Simulation summary

compound  system  theory  remark  result
a-In-Ga-O (cation ratio In:Ga = 1:1)  O atom (bonded to 3 In; to 4 In and 1 Ga without the defect; 3.12 Å from the defect) at interstitial H (charge +1; as a hydroxyl; nearest metals Ga at 2.4 Å, In at 2.7 Å, Ga at 3.0 Å, Ga at 3.0 Å and In at 3.1 Å)  DFT (r2SCAN)  such values missed their lab check; a learned potential made the glass  ¹⁷O QCC (C_Q) 5.54 MHz; ηQ 0.70
CH3NCH2(ads) → CH3NCH(ads) + H(ads) on NiSi(010) (Ni/Si termination, b < a < c)  -  harmonic transition-state theory on RPBE//rev-vdW-DF2  -  200 °C forward rate constant, log10(k/s⁻¹) 4.9; 300 °C forward rate constant, log10(k/s⁻¹) 6.4; 400 °C forward rate constant, log10(k/s⁻¹) 7.5; common logarithm of the rate constant of the back reaction in s⁻¹ per site, at 300 °C and unit coverages 6.8; log10 of the fraction of gas-phase collisions with the surface that lead to reaction at 300 °C -0.1
clean Mo(110) surface  reaction GaCl3 → GaCl2* + Cl* at a full inhibitor layer of butanethiol (bound by BuSH → C4H9S* + ½ H2; 5.9 per nm²), 1.54 nm² supercell  rev-vdW-DF2//r2SCAN+rVV10  not checked against measurements; other bonds change too; the inhibitors move aside, over an unknown barrier  reaction energy from the separated reactants to the adsorbed products -0.91 eV
amorphous indium gallium zinc oxide with an atomic ratio of In:Ga:Zn = 1:3:2  O atom (bonded to 1 In, 1 Ga and 2 Zn; 3.39 Å from the defect) at an O vacancy holding one H (charge +1; as H on metal; the missing O was bonded to 2 Ga and 1 Zn; nearest metals Ga at 1.9 Å, Zn at 1.9 Å, Ga at 2.4 Å, Ga at 3.7 Å and Zn at 3.9 Å)  DFT (r2SCAN)  not checked against measurements; a learned potential made the glass; without the cell's charged background, about 0.2 eV higher per unit of positive charge; with the core hole its sign may differ  initial-state O 1s core-level binding energy shift relative to the O average in the defect-free film -0.11 eV; initial-state contribution to the O 1s binding energy shift, referenced to the same atom with no defect present 0.13 eV